the reactant complex of the gas-phase abstraction Ni(tmeda)Cl2 + NH2 → Ni(CH3N(CH3)CH2CHN(CH3)CH3)Cl2 + NH3 (doublet; tmeda: tetramethylethylenediamine) was studied in ωB97X-D3(BJ) (remark: spin-contaminated), where its integrated spin density on the atoms of reactant 1 equals 1.62.
an intermediate in the gas-phase ligand-exchange reaction RhF6 + SiH2I2 → RhF5I + SiH2FI (quartet state, no reacting bonds besides the old Rh-F and the new Si-F) was studied in ωB97X-D3(BJ), where its integrated spin density on the atoms of reactant 1 equals 1.37.
the transition state of the gas-phase ligand exchange MoH2(EtCp)2 + AlH3 → MoH3(EtCp) + AlH2(EtCp) (triplet path) was studied in ωB97X-D3(BJ), where its integrated spin density on the atoms of reactant 1 equals 1.93.